First-principles data

We ran r2SCAN with HSE06 band edges on a S interstitial in Hf2 N2 S1 (#71) (defect formation energy minimized over growth conditions) (remark: further charges may be stable) and found that its formation energy at the VBM for charge state 0 is 1.65 eV, its formation energy at the VBM for charge state -1 is 3.94 eV and its formation energy at the VBM for charge state -2 is 5.62 eV.
We ran r2SCAN with HSE06 band edges on F at the O position in α-magnesium orthogermanate (8d site (0.16, 0.52, 0.27), growth conditions most favorable to the defect) (remark: further charges may be stable) and found that its defect formation enthalpy with the Fermi energy at midgap is 0.50 eV.